Simulation summary

formula & space group & functional & computed E$_{gap}$ [eV] \\
\hline
NaCaN & Pnma & HSE & 1.91 \\
Y$_{2}$TiN$_{3}$ & P6$_{3}$/mmc & r²SCAN & 0.00 \\